Calculated properties

Task: estimate the DFT-r2SCAN result for MgGa2Se2Te2 in C2.
Answer: heat of formation -0.76 eV atom⁻¹

Task: estimate the HSE12 result for ScZrRuCu in P4mm.
Answer: DOS near EF (about ±0.2 eV) 0.483 states/eV per atom

Q: What does DFT-r2SCAN give for In2Al3As3P2 in R3m (+1% biaxial strain in the (0001) plane)?
A: The min. optical phonon freq. at Γ (imag. as negative) is 43.72 1/cm, the orientationally averaged electronic relative permittivity εr,∞ is 8.890 and the directionally averaged long-wavelength refractive index is 2.982.

Task: estimate the PET-OMat-S (machine-learned potential) result for CaZrPt2Sn in I-4m2.
Answer: K0 101 GPa

Task: estimate the DFT-r2SCAN result for Rh2PdZn3 in P4/mmm.
Answer: DOS near EF (about ±0.2 eV) 0.365 states/eV per atom

Q: What does mBJ give for BaSrCrTaO6 in F-43m (at 2 GPa) (remark: not the ground state)?
A: The maximum local spin moment is 2.696 μB.

Q: What does BEEF-vdW give for CaCd3F8 in Pm-3m?
A: The volume is 14.2 Å³/atom.

Task: estimate the DFT-HSE06 result for ScInS3 in R3c (on the lattice of ScBiS3).
Answer: theoretical band gap Eg 2.23 eV

Task: estimate the DFT-PBEsol result for TaTi2N3 in P63mc (on the lattice of TaW2N3).
Answer: magnetic moment per atom 0.15 Bohr magnetons per atom

Task: estimate the LDA (VWN)+SOC result for LaIrAl5 in P4/mmm.
Answer: DOS near EF (about ±0.2 eV) 0.277 states/eV per atom

Task: estimate the DFT-r2SCAN result for ordered Sn0.75Ge0.25Se in Cm (at 1 GPa).
Answer: volume 31.0 Å³/atom

Q: What does DFT-HSE06 give for TaMoRuPt in Ama2?
A: The DOS near EF (about ±0.2 eV) is 0.647 states/eV per atom.